We ran DFT (r2SCAN) on TaN (P-6m2) (WC-type structure, in shear on (11-22) along [11-2-3], other stresses relaxed) and found that its Ta-N bond length (most elongated bond of this type) under a shear strain of 0% is 2.226 Å, its Ta-N bond length (most elongated bond of this type) under a shear strain of 1.4% is 2.228 Å, its Ta-N bond length (most elongated bond of this type) under a shear strain of 3.5% is 2.232 Å, its Ta-N bond length (most elongated bond of this type) under a shear strain of 7% is 2.243 Å, its Ta-N bond length (most elongated bond of this type) under a shear strain of 10.5% is 2.259 Å and its Ta-N bond length (most elongated bond of this type) under a shear strain of 14% is 2.280 Å.